Calculated properties

SrPtHg8 (P4/mmm) by r²SCAN, for the best-conducting or the mean polarisation => energy of the lowest plasmon for the best-conducting or the mean polarisation 8.10 eV
SrPt2Ge2 (P4/nmm) by r²SCAN, for the best-conducting or the mean polarisation => energy of the lowest plasmon for the best-conducting or the mean polarisation 14.31 eV
BaIn₂Pb₂ (I4/mmm), wavelength: 300, thickness: 10 by PBEsol, for the best-conducting or the mean polarisation => energy of the lowest plasmon for the best-conducting or the mean polarisation 10.24 eV
LiMg₂Pt₂P₂ (P4̄m2) by r²SCAN, for the best-conducting or the mean polarisation (remark: above a zero of ε1 at 1.30 eV that is too damped to count) => energy of the lowest plasmon for the best-conducting or the mean polarisation 18.61 eV
CsCl-type nickel beryllide, wavelength: 555, thickness: 10 by PBEsol, for the best-conducting or the mean polarisation (remark: above a zero of ε1 at 3.97 eV that is too damped to count) => energy of the lowest plasmon for the best-conducting or the mean polarisation 18.74 eV
CaPt₂Ga₂ (I4/mmm) by r²SCAN, for the best-conducting or the mean polarisation => energy of the lowest plasmon for the best-conducting or the mean polarisation 13.21 eV
Li12Zn3Al3Sn2 (R3m), wavelength: 800, thickness: 10 by PBEsol, for the best-conducting or the mean polarisation => energy of the lowest plasmon for the best-conducting or the mean polarisation 1.89 eV
Ni₂Be₂Al (I4/mmm) by r²SCAN, for the best-conducting or the mean polarisation (remark: above a zero of ε1 at 2.31 eV that is too damped to count) => energy of the lowest plasmon for the best-conducting or the mean polarisation 18.84 eV
Mg₃NiPd₂Sn₃ (I4̄m2) by r²SCAN, for the best-conducting or the mean polarisation (remark: above a zero of ε1 at 2.76 eV that is too damped to count) => energy of the lowest plasmon for the best-conducting or the mean polarisation 14.46 eV
ordered Mg₀.₁₂₅Cd₀.₆₂₅Zn₀.₂₅ (Amm2) by r²SCAN, for the best-conducting or the mean polarisation => energy of the lowest plasmon for the best-conducting or the mean polarisation 8.81 eV
YThS₂ (R3̄m), wavelength: 633, thickness: 10 by PBEsol, for the best-conducting or the mean polarisation => energy of the lowest plasmon for the best-conducting or the mean polarisation 15.72 eV
AgTeSe (P3̄m1) by r²SCAN+rVV10, for the best-conducting or the mean polarisation => energy of the lowest plasmon for the best-conducting or the mean polarisation 16.95 eV